DFT results

GGA-PBE run on As4LaMn4Rb in C2/m, monoclinic finished: unit-cell edge length a = 13.64 Å, unit-cell edge length b = 4.042 Å, c-axis length = 8.102 Å, mass per unit volume = 5.771 g/cc, average nearest-neighbor distance ⟨d_NN⟩ = 2.646 Å, lattice parameter β (conventional cell) = 106.6 °
PBE+U run on O6SSr2V in P-1, triclinic finished: unit-cell edge length a = 5.464 Å, unit-cell edge length b = 5.466 Å, c-axis length = 7.871 Å